GeSeS (P21/c)
functional: a photodiode's simulation (drift-diffusion, with HSE06's gap and carriers and r2SCAN+rVV10's spectrum)
remark: for evenly absorbed light, since the calculation absorbs none
photodetector bandwidth: 4.94 GHz
saturation current density J_sat: 862.1 A/cm²

SrLa2BeO5 (Pna21)
functional: a photodiode's simulation (drift-diffusion, with HSE06's gap and AMSET on r2SCAN's bands)
photodetector bandwidth: 1.48 GHz
efficiency-bandwidth product: 1.48 GHz
saturation current density J_sat: 496.2 A/cm²
quantum efficiency under 193 nm illumination: 100 %

AgZn2AlTe4 (I-42m)
functional: a photodiode's simulation (drift-diffusion, with HSE06's gap and AMSET on r2SCAN's bands)
photodetector bandwidth: 11.12 GHz
efficiency-bandwidth product: 11.12 GHz
saturation current density J_sat: 823.6 A/cm²
quantum efficiency under 355 nm illumination: 100 %

Na2ZnSiO4 (Pc)
functional: a photodiode's simulation (drift-diffusion, with HSE06's gap and AMSET on r2SCAN's bands)
photodetector bandwidth: 4.09 GHz
efficiency-bandwidth product: 4.09 GHz
saturation current density J_sat: 218.6 A/cm²
quantum efficiency under 193 nm illumination: 100 %

YInSe3 (R3m)
functional: a photodiode's simulation (drift-diffusion, with HSE06's gap and AMSET on r2SCAN's bands)
photodetector bandwidth: 4.17 GHz
efficiency-bandwidth product: 4.14 GHz
saturation current density J_sat: 458.4 A/cm²
quantum efficiency under 670 nm illumination: 99 %

BaZn2O3 (Cmc2_1), wavelength: 193, thickness: 2000, diameter: 80, bias: 5, gap: HSE06, bands: semilocal
functional: a photodiode's simulation (drift-diffusion, with HSE06's gap and AMSET on r2SCAN's bands)
photodetector bandwidth: 4.59 GHz
quantum efficiency under 193 nm illumination: 100 %
efficiency-bandwidth product: 4.59 GHz
saturation current density J_sat: 384.0 A/cm²

Bi2AlSe2BrCl4 (P-1)
functional: a photodiode's simulation (drift-diffusion, with HSE06's gap and AMSET on r2SCAN's bands)
photodetector bandwidth: 2.5084 GHz
efficiency-bandwidth product: 2.51 GHz
saturation current density J_sat: 254.8 A/cm²
quantum efficiency under 193 nm illumination: 100 %

Hg3ZnS4 (P-43m)
functional: a photodiode's simulation (drift-diffusion, with HSE06's gap and AMSET on r2SCAN's bands)
photodetector bandwidth: 11.90 GHz
efficiency-bandwidth product: 11.90 GHz
saturation current density J_sat: 799.3 A/cm²
quantum efficiency under 355 nm illumination: 100 %

AgCdAlTe3 (C222), wavelength: 355, thickness: 2000, diameter: 50, bias: 3, gap: HSE06, bands: semilocal
functional: a photodiode's simulation (drift-diffusion, with HSE06's gap and AMSET on r2SCAN's bands)
photodetector bandwidth: 12.61 GHz
quantum efficiency under 355 nm illumination: 100 %
efficiency-bandwidth product: 12.61 GHz
saturation current density J_sat: 508.9 A/cm²

Hg2TeO5 (Pna2_1)
functional: a photodiode's simulation (drift-diffusion, with HSE06's gap and AMSET on r2SCAN's bands)
photodetector bandwidth: 3.23 GHz
efficiency-bandwidth product: 3.23 GHz
saturation current density J_sat: 423.5 A/cm²
quantum efficiency under 193 nm illumination: 100 %

SiSe2 (P21/c), wavelength: 280, thickness: 2000, diameter: 50, bias: 3, gap: HSE06, bands: semilocal
functional: a photodiode's simulation (drift-diffusion, with HSE06's gap and AMSET on r2SCAN's bands)
photodetector bandwidth: 2.75 GHz
quantum efficiency under 280 nm illumination: 100 %
efficiency-bandwidth product: 2.75 GHz
saturation current density J_sat: 99.8 A/cm²

Na2CdGe2S6 (Cc), wavelength: 355, thickness: 2000, diameter: 80, bias: 5, gap: HSE06, bands: semilocal, hole mobility: 2
functional: a photodiode's simulation (drift-diffusion from r2SCAN+rVV10 and HSE06, with an input set by hand)
remark: with an input set by hand
photodetector bandwidth: 0.31 GHz
quantum efficiency under 355 nm illumination: 55 %
efficiency-bandwidth product: 0.17 GHz
saturation current density J_sat: 75.3 A/cm²

InSiTe3 (R-3), wavelength: 980, thickness: 1500, diameter: 20, bias: 2, gap: HSE06, bands: hse06
functional: a photodiode's simulation (drift-diffusion, with HSE06's gap and carriers and r2SCAN+rVV10's spectrum)
photodetector bandwidth: 5.56 GHz
quantum efficiency under 980 nm illumination: 22 %
efficiency-bandwidth product: 1.24 GHz
saturation current density J_sat: 1248.9 A/cm²

SrAu2GeS4 (I222)
functional: a photodiode's simulation (drift-diffusion, with HSE06's gap and carriers and r2SCAN+rVV10's spectrum)
remark: for evenly absorbed light, since the calculation absorbs none
photodetector bandwidth: 2.14 GHz
saturation current density J_sat: 469.2 A/cm²

defect chalcopyrite CdIn2Te4
functional: a photodiode's simulation (drift-diffusion, with HSE06's gap and AMSET on r2SCAN's bands)
photodetector bandwidth: 10.96 GHz
efficiency-bandwidth product: 10.96 GHz
saturation current density J_sat: 911.3 A/cm²
quantum efficiency under 670 nm illumination: 100 %

Mg2CdO3 (P-3m1)
functional: a photodiode's simulation (drift-diffusion, with HSE06's gap and AMSET on r2SCAN's bands)
photodetector bandwidth: 16.51 GHz
efficiency-bandwidth product: 16.51 GHz
saturation current density J_sat: 2045.3 A/cm²
quantum efficiency under 193 nm illumination: 100 %

NaSbP2S6 (P2_1)
functional: a photodiode's simulation (drift-diffusion, with HSE06's gap and AMSET on r2SCAN's bands)
photodetector bandwidth: 0.24 GHz
efficiency-bandwidth product: 0.24 GHz
saturation current density J_sat: 24.6 A/cm²
quantum efficiency under 355 nm illumination: 100 %

Ba3Ca3Sb2N2 (P6_3/mmc)
functional: a photodiode's simulation (drift-diffusion, with HSE06's gap and carriers and r2SCAN+rVV10's spectrum)
remark: for evenly absorbed light, since the calculation absorbs none
photodetector bandwidth: 2.90 GHz
saturation current density J_sat: 1291.9 A/cm²

K2Cu2ThS4 (C2/m)
functional: a photodiode's simulation (drift-diffusion, with HSE06's gap and carriers and r2SCAN's spectrum)
remark: for evenly absorbed light, since the calculation absorbs none
photodetector bandwidth: 0.9721 GHz
saturation current density J_sat: 243.5 A/cm²

TlNbCl6 (C2/c)
functional: a photodiode's simulation (drift-diffusion, with HSE06's gap and AMSET on r2SCAN's bands)
photodetector bandwidth: 0.09 GHz
efficiency-bandwidth product: 0.09 GHz
saturation current density J_sat: 9.9 A/cm²
quantum efficiency under 355 nm illumination: 100 %

BaAl2Se4 (Cccm)
functional: a photodiode's simulation (drift-diffusion, with HSE06's gap and AMSET on r2SCAN's bands)
photodetector bandwidth: 4.20 GHz
efficiency-bandwidth product: 4.20 GHz
saturation current density J_sat: 343.8 A/cm²
quantum efficiency under 213 nm illumination: 100 %

BaAu2GeSe4 (I222)
functional: a photodiode's simulation (drift-diffusion, with HSE06's gap and carriers and r2SCAN+rVV10's spectrum)
remark: without piezoelectric scattering
photodetector bandwidth: 2.53 GHz
efficiency-bandwidth product: 0.37 GHz
saturation current density J_sat: 468.3 A/cm²

Ba2MgO3 (C2/c)
functional: a photodiode's simulation (drift-diffusion, with HSE06's gap and AMSET on r2SCAN's bands)
photodetector bandwidth: 1.30 GHz
efficiency-bandwidth product: 1.30 GHz
saturation current density J_sat: 311.1 A/cm²
quantum efficiency under 213 nm illumination: 100 %

RbReO4 (I4_1/a)
functional: a photodiode's simulation (drift-diffusion, with HSE06's gap and AMSET on r2SCAN's bands)
photodetector bandwidth: 0.26 GHz
efficiency-bandwidth product: 0.26 GHz
saturation current density J_sat: 17.4 A/cm²
quantum efficiency under 193 nm illumination: 100 %

KIrS2 (R-3m), wavelength: 850, thickness: 1000, diameter: 20, bias: 1, gap: G0W0, bands: hse06
functional: a photodiode's simulation (drift-diffusion, with G0W0's gap, HSE06's carriers and r2SCAN+rVV10's spectrum)
remark: for evenly absorbed light, since the calculation absorbs none
photodetector bandwidth: 3.942 GHz
saturation current density J_sat: 666.6 A/cm²

InSbS3 (Pnma)
functional: a photodiode's simulation (drift-diffusion, with HSE06's gap and AMSET on r2SCAN's bands)
photodetector bandwidth: 10.71 GHz
efficiency-bandwidth product: 10.67 GHz
saturation current density J_sat: 4318.9 A/cm²
quantum efficiency under 405 nm illumination: 100 %

MgSb2Se4 (R-3m)
functional: a photodiode's simulation (drift-diffusion, with HSE06's gap and carriers and r2SCAN+rVV10's spectrum)
photodetector bandwidth: 7.08 GHz
efficiency-bandwidth product: 7.08 GHz
saturation current density J_sat: 1991.3 A/cm²
quantum efficiency under 850 nm illumination: 100 %

LaOBr (P4/nmm)
functional: a photodiode's simulation (drift-diffusion, with HSE06's gap and AMSET on r2SCAN's bands)
photodetector bandwidth: 0.85 GHz
efficiency-bandwidth product: 0.85 GHz
saturation current density J_sat: 90.4 A/cm²
quantum efficiency under 193 nm illumination: 100 %

pyrite-type GeO2, wavelength: 248, thickness: 2000, diameter: 50, bias: 3, gap: HSE06, bands: semilocal, electron mobility: 190
functional: a photodiode's simulation (drift-diffusion from r2SCAN+rVV10 and HSE06, with an input set by hand)
remark: with an input set by hand
photodetector bandwidth: 8.59 GHz
quantum efficiency under 248 nm illumination: 100 %
efficiency-bandwidth product: 8.59 GHz
saturation current density J_sat: 789.1 A/cm²

2H-MoTe2 (P63/mmc)
functional: a photodiode's simulation (drift-diffusion, with HSE06's gap and carriers and r2SCAN+rVV10's spectrum)
photodetector bandwidth: 23.39 GHz
efficiency-bandwidth product: 23.35 GHz
saturation current density J_sat: 2112.4 A/cm²
quantum efficiency under 850 nm illumination: 100 %

InAlSeS2 (Cc), wavelength: 193, thickness: 2000, diameter: 80, bias: 5, gap: HSE06, bands: semilocal
functional: a photodiode's simulation (drift-diffusion, with HSE06's gap and AMSET on r2SCAN's bands)
photodetector bandwidth: 3.84 GHz
quantum efficiency under 193 nm illumination: 100 %
efficiency-bandwidth product: 3.84 GHz
saturation current density J_sat: 218.7 A/cm²

chalcopyrite AgAlSe2, wavelength: 355, thickness: 2000, diameter: 50, bias: 3, gap: HSE06, bands: semilocal, hole mobility: 310
functional: a photodiode's simulation (drift-diffusion from r2SCAN and HSE06, with an input set by hand)
remark: with an input set by hand
photodetector bandwidth: 11.25 GHz
quantum efficiency under 355 nm illumination: 100 %
efficiency-bandwidth product: 11.25 GHz
saturation current density J_sat: 475.4 A/cm²